{"compound": "hexagonal vanadium aluminum carbide", "space_group": "P6₃/mmc, #194", "system": "single additional Sb atom, kick-out configuration on an Al site", "method": "DFT (r2SCAN)", "magnetic moment of Sb [μB]": 0, "relaxation volume [Å³]": 20.9, "shortest Sb-V distance [Å]": 2.71, "shortest Sb-Al distance [Å]": 2.96}